First-principles data

the reaction cyclo[CH2CH2CH2CH2CH2]* → cyclo[CH2CH2CH2CH2CH]* + H* on Al-terminated Al3Ti(110) was studied in optB88-vdW//rev-vdW-DF2 (remark: not checked against measurements), where its reaction energy with each species adsorbed separately equals 0.53 eV. The reaction [S]* + Mo(NtBu)2(NMe2)2 → NMe2* + [S]Mo(NtBu)2(NMe2)* (Mo(NtBu)2(NMe2)2 = bis(tert-butylimido)bis(dimethylamido)molybdenum) at a full inhibitor layer of butanethiol (bound by BuSH → C4H9* + S* + ½ H2; 2.7 per nm²) on clean tungsten (110) surface (lateral cell area: 1.48 nm²) was studied in optB88-vdW//r²SCAN+rVV10 (remark: not checked against measurements), where its adsorbed-product state energy with respect to the isolated reactants equals 0.10 eV.